Calculated properties

Crystal & Space group & System & Method & Remark & Isotropic ¹⁷O hyperfine coupling a [MHz] & Axial ¹⁷O hyperfine coupling b (A∥ = a + 2b) [MHz] & Quadrupole coupling eQVzz/h of ¹⁷O [MHz] & Net spin on the atom (in its Voronoi cell) [electrons] \\
\hline
HfO₂ & Pca2₁, no. 29 & complex formed by a substitutional zirconium impurity at the hafnium site and a substitutional zirconium impurity at the hafnium site, charge -1, spin 1/2, about C1 symmetry, nucleus: O with 1 Hf at 2.03 Å and 2 Zr at 2.08 to 2.12 Å, 2.12 Å from the atom with the most spin & PBEsol on HSE06 geometries & the electron may be partly the host's own & 3.64 & -1.19 & 1.17 & 0.033 \\